Computed values

Within DFT-LDA, YGaF6 (space group Fm-3m) (remark: without LO-TO splitting) is found to have a maximum zone-center phonon frequency (no LO-TO splitting) of 671 1/cm.
Within EAM (force field), MoNi7 (space group P-6m2, No. 187) (remark: without LO-TO splitting) is found to have a maximum zone-center phonon frequency (no LO-TO splitting) of 313 1/cm.
PSiV (space group P4/nmm, No. 129) was studied in GAM (remark: without LO-TO splitting), where its maximum zone-center phonon frequency (no LO-TO splitting) equals 672 1/cm.
C10H10F6IN2P (space group C2/m) was studied in SevenNet-0+D3(BJ) (machine-learned potential) (remark: without LO-TO splitting), where its maximum zone-center phonon frequency (no LO-TO splitting) equals 3220 1/cm.
AuMgSi2Sr (space group I-4m2, No. 119) was studied in MACE-MPA-0 (machine-learned potential) (remark: without LO-TO splitting), where its maximum zone-center phonon frequency (no LO-TO splitting) equals 375 1/cm.
Within MACE-MPA-0 (machine-learned potential), AsBa2BiO6 (space group Fm-3m, No. 225) (remark: without LO-TO splitting) is found to have a maximum zone-center phonon frequency (no LO-TO splitting) of 651 1/cm.
PTaTi (space group Pnma, No. 62) was studied in PET-OMat-S (machine-learned potential) (remark: without LO-TO splitting), where its maximum zone-center phonon frequency (no LO-TO splitting) equals 452 1/cm.
Within DFT-LDA, BiCaPSr2 (space group P4/mmm, No. 123) (remark: without LO-TO splitting) is found to have a maximum zone-center phonon frequency (no LO-TO splitting) of 357 1/cm.
SrCaAs4O8 (space group Cm) was studied in MACE-MPA-0+D3(BJ) (machine-learned potential) (remark: without LO-TO splitting), where its maximum zone-center phonon frequency (no LO-TO splitting) equals 759 1/cm.
Hg3BeS2Se2 (space group Cmm2) was studied in PET-MAD-S 1.6 (machine-learned potential) (remark: without LO-TO splitting), where its maximum zone-center phonon frequency (no LO-TO splitting) equals 523 1/cm.
Within PET-OMAD-S (machine-learned potential), Au2AlGaSe4 (space group I-4) (remark: without LO-TO splitting) is found to have a maximum zone-center phonon frequency (no LO-TO splitting) of 328 1/cm.
In6GaP7 (space group R3) was studied in MACE-MPA-0 (machine-learned potential) (remark: without LO-TO splitting), where its maximum zone-center phonon frequency (no LO-TO splitting) equals 325 1/cm.
Within PET-OMat-S+D3(BJ) (machine-learned potential), SSb2SeTe (space group C2/m, No. 12) (remark: without LO-TO splitting) is found to have a maximum zone-center phonon frequency (no LO-TO splitting) of 215 1/cm.
Within HSE12s, MgAg2TiSe4 (space group I-4) (remark: without LO-TO splitting) is found to have a maximum zone-center phonon frequency (no LO-TO splitting) of 330 1/cm.
Within PET-MAD-S 1.6 (machine-learned potential), La6CuAgAl6Si4 (space group P-62m) (remark: without LO-TO splitting) is found to have a maximum zone-center phonon frequency (no LO-TO splitting) of 275 1/cm.
Within PET-OMat-S+D3(BJ) (machine-learned potential), AgAsCdS4 (space group I-4, No. 82) (remark: without LO-TO splitting) is found to have a maximum zone-center phonon frequency (no LO-TO splitting) of 392 1/cm.
Within PET-MAD-S 1.6 (machine-learned potential), Rh7Zn (space group Fm-3m, No. 225) (remark: without LO-TO splitting) is found to have a maximum zone-center phonon frequency (no LO-TO splitting) of 256 1/cm.
Within GGA-PBEsol, CaTaNO2 (space group P4/mmm) (remark: without LO-TO splitting) is found to have a maximum zone-center phonon frequency (no LO-TO splitting) of 661 1/cm.
LuInSe2 (space group R3m) was studied in PET-OMAD-S (machine-learned potential) (remark: without LO-TO splitting), where its maximum zone-center phonon frequency (no LO-TO splitting) equals 161 1/cm.
Within vdW-DF2, Al2GaZr (space group P4/mmm, No. 123) (remark: without LO-TO splitting) is found to have a maximum zone-center phonon frequency (no LO-TO splitting) of 272 1/cm.
Within GFN1-xTB (tight binding), ordered Ga0.8Al0.2As (space group I-4, No. 82) ((001) plane strained biaxially by +1.5%, remaining dimensions unchanged) (remark: without LO-TO splitting) is found to have a maximum zone-center phonon frequency (no LO-TO splitting) of 300 1/cm.
GeMnSe4 (space group C2/m, No. 12) was studied in rVV10 (remark: without LO-TO splitting), where its maximum zone-center phonon frequency (no LO-TO splitting) equals 259 1/cm.
Within MACE-MPA-0 (machine-learned potential), Hg2Cd2SeTe3 (space group P3m1) (remark: without LO-TO splitting) is found to have a maximum zone-center phonon frequency (no LO-TO splitting) of 158 1/cm.
Cu3F3O3Te (space group R3, No. 146) was studied in GGA-PBEsol (remark: without LO-TO splitting), where its maximum zone-center phonon frequency (no LO-TO splitting) equals 551 1/cm.
TaCu3 (space group P63/mmc) was studied in SG4 (remark: without LO-TO splitting), where its maximum zone-center phonon frequency (no LO-TO splitting) equals 240 1/cm.
Within PET-OMat-S (machine-learned potential), Pb2GeBeTe4 (space group Cmmm) (remark: without LO-TO splitting) is found to have a maximum zone-center phonon frequency (no LO-TO splitting) of 522 1/cm.
Within HSE06 hybrid DFT, LuPd4 (space group I4/m, No. 87) (remark: without LO-TO splitting) is found to have a maximum zone-center phonon frequency (no LO-TO splitting) of 177 1/cm.
Within PET-OMat-S (machine-learned potential), Cu3TaZr2 (space group P4/mmm, No. 123) (remark: without LO-TO splitting) is found to have a maximum zone-center phonon frequency (no LO-TO splitting) of 168 1/cm.
CHfN3Ti3 (space group P4/mmm, No. 123) was studied in GGA-PBEsol (remark: without LO-TO splitting), where its maximum zone-center phonon frequency (no LO-TO splitting) equals 721 1/cm.
CoPt2Ni3Si6 (space group P4mm) was studied in MACE-MPA-0 (machine-learned potential) (remark: without LO-TO splitting), where its maximum zone-center phonon frequency (no LO-TO splitting) equals 369 1/cm.
Within GGA-PBEsol, Mn5P3 (space group I4/mcm) (remark: without LO-TO splitting) is found to have a maximum zone-center phonon frequency (no LO-TO splitting) of 448 1/cm.
Within GGA-PBEsol, Hg2MgTe4Zn (space group R3m, No. 160) (remark: without LO-TO splitting) is found to have a maximum zone-center phonon frequency (no LO-TO splitting) of 261 1/cm.